Calculated properties

RPBE ΔSCF on r²SCAN+rVV10 geometries gives a surface Ir atom (bonded to 9 Ir, and to C of the adsorbate; level with the adsorbate-free surface's top heavy atom) beside intact adsorbed (1,3-cyclohexadiene)(methylcyclopentadienyl)iridium on clean Ir(111) (coverage 0.98 per nm²) (remark: its lab check passed, but had no case like this; partly dissociated, with a bond stretched by over 18%) a BE(Ir 4f7/2) relative to the Fermi edge with single-line experimental calibration of 60.52 eV and a XPS chemical shift of Ir 4f7/2 from the substrate component of -0.29 eV.